{"compound": "hydroxylated α-cristobalite SiO2(101) (single silanols, 4.9 OH/nm²)", "system": "Hf atom (in C6H20HfN3O3Sn; bonded to 2 O and 3 N) of the adsorbed product of the step Sn-O-H* + Hf(NMe2)4 → Sn-O-Hf(NMe2)3* + HNMe2 (earlier: SnCl4 binds at O-H and loses Cl as HCl, then H2O replaces the grafted group's Cl with OH, releasing HCl (three times)), adsorbate coverage of 0.61 per nm²", "method": "r2SCAN ΔSCF on r2SCAN+rVV10 geometries", "remark": "its lab check passed, but had no case like this; its calibration, in a metal, may not carry over; the product may have lower forms; less sure for a transition metal in a compound", "EB(Hf 4f7/2) (adsorbate-free surface E_vac = 0, calibrated to one experimental line) [eV]": 21.58}
{"compound": "gas-phase dissociative ionization e⁻ + Et2S2 → CH3CH2SSCH2CH2⁺ (rearranged) + H + 2 e⁻", "system": "parent molecule: diethyl disulfide", "method": "B2GP-PLYP-D3(BJ)//ωB97X-D3(BJ)", "remark": "not checked against measurements", "thermochemical threshold at 0 K [eV]": 10.36}
{"compound": "O guest atom in an interstitial hole of the asymmetric 64° (8 -9 1 12)/(3 2 -5 -18) grain boundary of A3 (hcp) Ru", "system": "MLFF-screened site, rank 64 out of 159 counting from the most stable, areal solute concentration 0.8 atoms/nm²", "method": "GGA-PBEsol", "remark": "not checked against measurements", "segregation energy relative to the most stable bulk Ru site (negative = bound) [eV]": -1.49}
{"compound": "H2O adsorbed on Si-terminated IrSi(011) (axes b < a < c)", "method": "r2SCAN+rVV10//rev-vdW-DF2", "remark": "the same calculation in rev-vdW-DF2 missed its lab check", "binding energy to the surface (negative if bound) [eV]": -0.92}
{"compound": "2H-MoSe2", "system": "Ge_Mo", "method": "DD-RSH-CAM", "transition level ε(0/-1) measured from the VBM [eV]": 0.43, "transition level ε(0/-1) measured down from the CBM [eV]": 0.95, "transition level ε(-1/-2) measured from the VBM [eV]": 0.95, "transition level ε(-1/-2) measured down from the CBM [eV]": 0.44}
{"compound": "the gas-phase dissociation MgCpBr → MgBr + Cp", "method": "r2SCAN-D4//ωB97X-D3(BJ)", "remark": "not checked against measurements", "bond dissociation energy D_0 [eV]": 3.43}
{"compound": "solid Zr(C11H19NSi)Cl2 (C11H19NSi has SMILES CC(C)(C)[N-][Si](C)(C)c1ccc[cH-]1)", "system": "molecular crystal, space group P-1, 2 formula units per primitive cell, hypothetical packing copied from the Ti analogue, an ordered model of a disordered crystal", "method": "r2SCAN+rVV10//rev-vdW-DF2", "remark": "the same calculation in rev-vdW-DF2 missed its lab check on differences between like compounds", "ΔE_sub (static, no vibrations) [kJ/mol]": 106.2, "ΔH_sub(298 K) estimated as ΔE_static − 2RT [kJ/mol]": 101.2}
{"compound": "polar orthorhombic (Pca21) Hf0.5Zr0.5O2 with In on 3.12% of the cation sites and Ta on 3.12% of the cation sites", "system": "unstressed, disorder represented by a single Hf15Zr15InTaO64 quasirandom cell", "method": "HSE06 on r2SCAN+rVV10 geometries", "remark": "not checked against measurements", "calculated Eg (counting any defect levels) [eV]": 5.3}
{"compound": "gaseous ZrFCl", "system": "name: chlorofluorozirconium", "method": "CCSD(T)//ωB97X-D3(BJ)", "remark": "not checked against measurements; a ground state's spin is unsure", "adiabatic electron affinity (AEA) [eV]": 1.42, "anion vertical detachment energy [eV]": 1.49}
{"compound": "low-density non-crystalline InGaZnO4 (mass density 4.75 g/cm³)", "system": "Ga atom (bonded to 4 O; 3.63 Å from the defect) at an O vacancy holding one H (charge +1; as H on metal; the missing O was bonded to 1 In, 1 Ga and 2 Zn; nearest metals Zn at 1.7 Å, Zn at 1.9 Å, Ga at 2.2 Å, In at 2.5 Å and Zn at 3.1 Å)", "method": "r²SCAN", "remark": "such values missed their lab check; a learned potential made the glass", "nuclear quadrupole coupling constant C_Q of ⁷¹Ga [MHz]": 15.1, "asymmetry parameter of the nuclear quadrupole interaction": 0.83}
{"compound": "SiPh(OMe)3 adsorbed on W(110), with half a layer of O in threefold hollows (2×1)", "system": "adsorbed without dissociation, 0.59/nm²", "method": "rev-vdW-DF2", "shortest bond from adsorbate O to surface W [Å]": 2.46}
{"compound": "a Si dangling bond (backed by three C) near the interface of SiO2 on the polar faces of 4H-SiC", "system": "0.8 Å into the 4H-SiC from interface 1, the Si face, (0001), of 4H-SiC against SiO2, total charge 0, reaction: Si• + NH3 → Si-NH2 + H", "method": "RPBE", "remark": "one path at one site in one model; an end point may not be fully relaxed; the path dips below its start; not checked against measurements", "ΔEIS vs. DB⁰ + NH3(g) [eV]": 0.92}
{"compound": "Ni2Si", "space_group": "Pnma", "system": "(011) slab, outer planes as cut: Ni2/Ni2/Ni2/Si2 at depths of 0.0/0.3/1.2/1.4 Å, axes: 5.0 × 3.7 × 7.0 Å", "measured": "Ni2Si (Pnma): work function = 4.9 eV", "method": "RPBE//rev-vdW-DF2", "remark": "not checked against measurements", "WF [eV]": 4.6}
{"compound": "first transition state in the aqueous oxidation of the Si-Si bond of Si(SiH3)2(OH)-SiH3 (a cluster model of silicon) by HO2⁻", "system": "2 further explicit waters, etchant at 1 mol/L, multistep oxidation; at this point: Si-O forms", "method": "B3LYP-D4/C-PCM", "distance between the central Si and the leaving Si [Å]": 2.352, "imaginary-mode frequency νi (magnitude) [cm-1]": 91, "Si-O distance (forming bond) [Å]": 2.316, "angle between the incoming and leaving groups at the reaction center [°]": 81}
{"compound": "amorphous Ga-Zn oxide (Ga:Zn = 1:2)", "system": "Ga atom (neighbours O at 1.83, 1.83, 1.85 and 1.89 Å; nearest metal Zn at 2.84 Å; 3.99 Å from the defect) at an O vacancy (charge +1; the missing O was bonded to 4 Zn; nearest metals Zn at 1.8 Å, Zn at 2.4 Å, Zn at 2.5 Å, Zn at 2.5 Å and Ga at 3.2 Å)", "method": "HSE06 on r2SCAN geometries", "remark": "a learned potential made the glass; this form is never the stable one in HSE06", "local s spin magnetization inside the PAW sphere [electrons]": 0.002, "p-orbital spin population in the atom's PAW sphere [electrons]": 0.001, "net spin of d character in the atom's projector augmented-wave sphere [electrons]": 0.000}
{"compound": "wurtzite AlN", "space_group": "P63mc", "system": "interstitial C, net spin 0 μB at charge +2 and 1 μB at charge +1, in a metastable form at charge +2", "method": "HSE", "remark": "other motions may carry the capture; the carrier changes its orbital on the way; one vibration describes it poorly; such barriers missed their lab check, and real ones can be far lower", "Marcus barrier for electron capture in charge state +2 [eV]": 0.73}